## Ta₂NbAsO₁₀ [Cm, monoclinic]
PET-OMat-S (machine-learned potential) results
lowest q = 0 optical phonon frequency ν_opt (minus sign if imaginary): 24.85 cm⁻¹

## C9H6FeO8 [P-1], at 1 GPa
PET-MAD-S 1.6+D3(BJ) (machine-learned potential) results
lowest q = 0 optical phonon frequency ν_opt (minus sign if imaginary): 43.84 cm⁻¹

## ThCuNO [P4/nmm, tetragonal]
MACE-MPA-0 (machine-learned potential) results
lowest q = 0 optical phonon frequency ν_opt (minus sign if imaginary): -153.8 cm⁻¹

## Cu2CdSiTe4 [Aem2]
PET-MAD-S 1.6 (machine-learned potential) results
lowest q = 0 optical phonon frequency ν_opt (minus sign if imaginary): 32.24 cm⁻¹